- anatase-type TiO2 with Ti-site co-doping by 1 La and 1 Sb per 8 formula units, lowest-energy config. found, stress σ = 0, s.g. P1: PBEsol (remark: not checked against measurements) calculated band-gap energy 2.17 eV
- Pca2₁ HfO2 with 3.12% Ca on cation sites, compensated by vacancies on 1.56% of O sites, epitaxially strained to the (111) plane of the polar phase at +2% biaxial strain, in its own lowest-energy orientation, single Hf31CaO63 SQS: HSE06 on r2SCAN+rVV10 geometries (remark: not checked against measurements) calculated band-gap energy (counting any defect levels) 5.22 eV
- monoclinic P21/c ZrO2 co-doped with Y (3.12%) and Ta (3.12%) on the cation sublattice, fully relaxed, single Zr30YTaO64 SQS: HSE06 on r2SCAN+rVV10 geometries (remark: not checked against measurements) calculated band-gap energy (counting any defect levels) 5.14 eV
- monoclinic (P21/c) Hf0.5Zr0.5O2, clamped to the polar phase's (001) plane at -1% biaxial strain, in its own lowest orientation, one quasi-random Hf16Zr16O64 cell: HSE06 on r2SCAN+rVV10 geometries (remark: not checked against measurements) calculated band-gap energy 5.48 eV
- polar Pca2₁ Hf0.5Zr0.5O2 with cation-site fractions of 6.25% Ca and 6.25% W, fully relaxed, single Hf14Zr14Ca2W2O64 SQS: HSE06 on r2SCAN+rVV10 geometries (remark: not checked against measurements) calculated band-gap energy (counting any defect levels) 3.99 eV
- SrTiO3 (perovskite), commensurately strained (111) thin film on SrMoO3, film space group P1: LDA (remark: not checked against measurements; functionals give different space groups) calculated band-gap energy 2.03 eV
- Ba-doped SrTiO3 perovskite (1 Ba replacing Sr per 4 f.u.), (001) film at -3% biaxial strain, space group Cmm2: HSE06 on r2SCAN+rVV10 geometries (remark: not checked against measurements; for one orientation of the dopants) calculated band-gap energy 3.61 eV
- Ruddlesden-Popper phase Sr2ZrO4, -2% biaxially strained (001) film, orthorhombic Pbca: HSE06 on r2SCAN+rVV10 geometries (remark: not checked against measurements) calculated band-gap energy 5.47 eV
- anatase polymorph of TiO2, (001) epilayer with +3% biaxial strain, sp. gr. P41212: DD-PBE0 on r2SCAN+rVV10 geometries (remark: not checked against measurements) calculated band-gap energy 3.39 eV
- 180° domain wall parallel to (31-40) in ZnO (wurtzite, P6_3mc), kinked IDB*, kink spacing 3½ cells, migrating by kink motion, -1% biaxial strain perpendicular to the polar axis: r2SCAN+rVV10 (remark: not checked against measurements; small changes of the gap are unreliable) calculated band-gap energy (of a single domain, on the supercell's k-mesh) 1.20 eV, calculated band-gap energy (with the walls, on the supercell's k-mesh) 1.19 eV, upward shift of the valence band top from its single-domain position 0.04 eV, conduction band edge energy referenced to the single-domain conduction band edge 0.03 eV
- monoclinic (P21/c) Hf0.5Zr0.5O2 with Ga on 6.25% and Sc on 6.25% of cation sites and compensating vacancies on 3.12% of O sites, fully relaxed, single Hf14Zr14Ga2Sc2O62 SQS: HSE06 (remark: not checked against measurements) calculated band-gap energy (counting any defect levels) 5.32 eV
- AbA BcB-stacked MoS2 bilayer at 0° twist, under 8 GPa of vertical compressive stress, atomic planes lettered upward, capitals mark anions: HSE06 on r2SCAN+rVV10 geometries (remark: not checked against measurements) calculated band-gap energy 1.07 eV
- titanium-doped Hf0.5Zr0.5O2 in the polar Pca2_1 phase, Ti on 3.12% of cation sites, zero stress, single Zr16Hf15TiO64 SQS, homogeneous polarization switching via the tetragonal phase: HSE06 on r2SCAN+rVV10 geometries calculated band-gap energy (at the transition state) 5.00 eV
- wurtzite GaN with Er on 8.33% of the cation sites, stress-free, one quasi-random Ga44Er4N48 cell: r2SCAN (remark: the same calculation in HSE06 missed its lab check; 4f levels left out) calculated band-gap energy (counting any defect levels) 2.36 eV
- polar orthorhombic (Pca21) ZrO2, (111) orientation, +2% biaxial strain, uniform P reversal, SA pathway (O across the cation planes) via Pbcm: HSE06 on r2SCAN+rVV10 geometries calculated band-gap energy (at the transition state) 5.43 eV
- Mg-doped monoclinic HfO2 (P21/c) with Mg on 9.38% of cation sites and charge-compensating vacancies on 4.69% of O sites, fully relaxed, single Hf29Mg3O61 SQS: HSE06 (remark: not checked against measurements) calculated band-gap energy (counting any defect levels) 5.34 eV